Zr3CuZn2 (P4/mmm, No. 123) | r2SCAN | volume-normalized absorption cross section of a small nanosphere in water (400–700 nm): 15 μm²/μm³ | volume-normalized absorption cross section of a small nanosphere in water (700–1350 nm): 5.0 μm²/μm³
Ca3Mg2Al9 (Immm) | r2SCAN | volume-normalized absorption cross section of a small nanosphere in water (400–700 nm): 9.6 μm²/μm³ | volume-normalized absorption cross section of a small nanosphere in water (700–1350 nm): 4.6 μm²/μm³
LaCuSiN (P4/nmm, No. 129) | r2SCAN | volume-normalized absorption cross section of a small nanosphere in water (400–700 nm): 17 μm²/μm³ | volume-normalized absorption cross section of a small nanosphere in water (700–1350 nm): 11 μm²/μm³
Y4Ir2Ga (R-3m) | r2SCAN | volume-normalized absorption cross section of a small nanosphere in water (400–700 nm): 19 μm²/μm³ | volume-normalized absorption cross section of a small nanosphere in water (700–1350 nm): 6.9 μm²/μm³
Ca2Pd4AlSn3 (P-4m2, No. 115) | r2SCAN | volume-normalized absorption cross section of a small nanosphere in water (400–700 nm): 35 μm²/μm³ | volume-normalized absorption cross section of a small nanosphere in water (700–1350 nm): 5.0 μm²/μm³
TiPtP (P-62m, No. 189) | r2SCAN | volume-normalized absorption cross section of a small nanosphere in water (400–700 nm): 13 μm²/μm³ | volume-normalized absorption cross section of a small nanosphere in water (700–1350 nm): 4.7 μm²/μm³
CaPd3P2 (C2/m, No. 12) | r2SCAN | volume-normalized absorption cross section of a small nanosphere in water (400–700 nm): 26 μm²/μm³ | volume-normalized absorption cross section of a small nanosphere in water (700–1350 nm): 5.9 μm²/μm³
Y3RhAu2In3 (P-62m, No. 189) | r2SCAN | volume-normalized absorption cross section of a small nanosphere in water (400–700 nm): 15 μm²/μm³ | volume-normalized absorption cross section of a small nanosphere in water (700–1350 nm): 7.0 μm²/μm³